clean TiN(100) surface, reaction Mo(cht)(CO)3 → C10H7MoO3* + H* (by C-H scission, on the surface's metal atoms; Mo(cht)(CO)3 = tricarbonyl(cycloheptatriene)molybdenum) at a full inhibitor layer of trimethoxy(propyl)silane (bound by Si(nPr)(OMe)3 → SiC5H13O2* + CH3O*; 1.7 per nm²), simulation cell cross-section 1.78 nm² by rev-vdW-DF2//r²SCAN+rVV10 (remark: not checked against measurements) -> energy of the adsorbed products relative to the separated reactants 1.04 eV
a-HfO2 with a surface OH coverage of 6.7 per nm², Ge2H6 adsorbed, simulation cell cross-section 1.19 nm² by transition-state theory on r²SCAN+rVV10 (remark: not checked against measurements; one patch of a glass that a learned potential made) -> Arrhenius activation energy of molecular desorption at 250 °C 0.52 eV, base-10 logarithm of the Arrhenius A factor for non-dissociative desorption in s⁻¹ at 250 °C 15.4, log10(k_des/s⁻¹) for molecular desorption at 150 °C 9.3, log10(k_des/s⁻¹) for molecular desorption at 250 °C 10.5, log10(k_des/s⁻¹) for molecular desorption at 350 °C 11.3, log10(k_des/s⁻¹) for molecular desorption at 450 °C 11.8
clean (100) facet of Cu, reaction HfCl4 → HfCl3* + Cl* at a full inhibitor layer of butanethiol (bound by BuSH → C4H9S* + ½ H2; 5.9 per nm²), simulation cell cross-section 1.01 nm² by optB88-vdW//r²SCAN+rVV10 (remark: not checked against measurements; an inhibitor lifts off the surface, over an unknown barrier; includes a rearrangement of the surface; the inhibitors move aside, over an unknown barrier) -> ETS relative to the separated reactants 1.32 eV, activation barrier from the adsorbed state 1.78 eV, ΔE‡ shift of the TS level by the inhibitor (inhibited − uninhibited, best site on each) 2.17 eV
clean (0001) facet of Ru, reaction Ru(tmm)(CO)3 → Ru(tmm)(CO)2* + CO* (Ru(tmm)(CO)3 = tricarbonyl(trimethylenemethane)ruthenium) at a full inhibitor layer of (dimethylamino)dimethyl(octyl)silane (bound by SiMe2(nOct)(NMe2) → SiC12H28N* + ½ H2; 1.9 per nm²), less one molecule per cell,, 10 Pa gas pressure, 1.57 nm² cell by transition-state theory on r²SCAN+rVV10 (remark: not checked against measurements; from a constrained structure, not a true saddle; the rate leaves out the wait in a deeper state, so may be far too fast; the reference layer relaxed to a lower form; the top may be a constrained point on the way into the layer; with estimated vibrations) -> log10(k_rev/s⁻¹) at 250 °C -16.6, log10 of the reactive sticking probability at 250 °C -0.6
a-SiO2 with a surface OH coverage of 4.1 per nm², HfCl4 adsorbed on a full inhibitor layer of (dimethylamino)dimethyl(octyl)silane (bound by SiMe2(nOct)(NMe2) + H* → SiC10H23* + C2H7N; 2.8 per nm²), less one molecule per cell,, 10 Pa gas pressure, 1.45 nm² cell by transition-state theory on r²SCAN+rVV10 (remark: not checked against measurements; one patch of a glass that a learned potential made; the reference layer relaxed to a lower form; the slab has a lower form; with estimated vibrations) -> log10(θ) at adsorption-desorption equilibrium for the intact molecule, 250 °C, reactions ignored -4.2
clean (110) facet of W, reaction C8H10N* + H2O → PhNMe2 + OH* at a full inhibitor layer of N,N-dimethylaniline (bound by PhNMe2 → C8H10N* + ½ H2; 2.0 per nm²), 10 Pa gas pressure, 1.48 nm² cell by transition-state theory on rev-vdW-DF2//r²SCAN+rVV10 (remark: r2SCAN+rVV10 missed its lab check on layers' densities and losses; a higher saddle may lie on the way; a lower path may exist; the loss may only thin the layer) -> log10 of the net turnover frequency in s⁻¹ at 150 °C, neglecting competing reactions -12.6, log10 of the net turnover frequency in s⁻¹ at 250 °C, neglecting competing reactions -10.1, log10 of the net turnover frequency in s⁻¹ at 350 °C, neglecting competing reactions -8.3, log10 of the net turnover frequency in s⁻¹ at 450 °C, neglecting competing reactions -7.1
a-Si3N4 with 4.3 NH2/nm² and 4.3 NH/nm², reaction C4H11O3Si* + H2O → Si(nBu)(OH)3 + OH* at a full inhibitor layer of butyltrihydroxysilane (bound by Si(nBu)(OH)3 + NH2* → SiC4H11O3* + NH3; 3.4 per nm²), simulation cell cross-section 1.16 nm² by optB88-vdW//r²SCAN+rVV10 (remark: r2SCAN+rVV10 missed its lab check on layers' densities and losses; its edge-sharing tetrahedra may be unusually reactive; one patch of a glass that a learned potential made; the slab has a lower form) -> activation barrier from the adsorbed state 1.71 eV, ETS relative to the separated reactants 1.16 eV, energy of the adsorbed products relative to the separated reactants 0.09 eV, reaction energy from the separated reactants to the separated products 1.51 eV, by-product desorption energy 1.43 eV
amorphous TiO2 with 4.1 OH nm⁻² after the reaction O-H* + MoO2Br2 → O-MoO2Br* + HBr, reaction MoO2Br* + H2 → MoHOBr(OH)*, 10 Pa gas pressure, 1.46 nm² cell by transition-state theory on r²SCAN+rVV10 (remark: not checked against measurements; one patch of a glass that a learned potential made; the precursor's own reaction is doubtful; the product can fall back, so it assumes a further step that takes 1 s; with estimated vibrations) -> log10 of the net turnover frequency in s⁻¹ at 150 °C, neglecting competing reactions -15.2, log10 of the net turnover frequency in s⁻¹ at 250 °C, neglecting competing reactions -12.3, log10 of the net turnover frequency in s⁻¹ at 350 °C, neglecting competing reactions -12.2, log10 of the net turnover frequency in s⁻¹ at 450 °C, neglecting competing reactions -12.2